First-principles data

When Co2MgSc3 [#123] is calculated with r2SCAN meta-GGA, the crystallographic density Dx is 4.17 g/cm³, the signed distance to the hull of all other phases (positive above) is -5 meV per atom, the cohesive energy is 4.13 eV atom⁻¹ and the density of states at the Fermi energy is 0.34 per eV per atom.